Simulation summary

Q: What does hybrid DFT (HSE06) give for a Si vacancy near the interface of pseudomorphic Si on Si0.75Ge0.25(001) (2.1 Å into the Si0.75Ge0.25 from interface 1, at a site bonded to 4 Si, Fermi level at the VBM of Si0.75Ge0.25, against Si) (remark: one site in one model; not checked against measurements)?
A: The defect formation energy E_f for q = -2 is 5.39 eV.

Task: estimate the PBE0-D3(BJ)/SMD//B3LYP-D4 result for attack by H2O2, with retention of its O–O bond, that ruptures the W–O bond of a WO2(OH)-OWO2OH cluster representing WO3 in aqueous medium (3 further explicit waters, etchant at 1 mol/L, a path on which the metal first binds the new group) (remark: this method missed its lab check; the metal has fewer neighbors than in many solids, so may react far more easily than its film; the metal may hold too few waters; ωB97M-V's barriers on metals are below measured ones; forms with a further bridge, which can be much lower, were left out).
Answer: Gibbs energy of activation at 25 °C taken as the largest increase from the reactants or any preceding minimum 46.9 kJ mol⁻¹ and log10(k_Eyring/s⁻¹) per bond at 25 °C with 1 mol/L etchant 4.6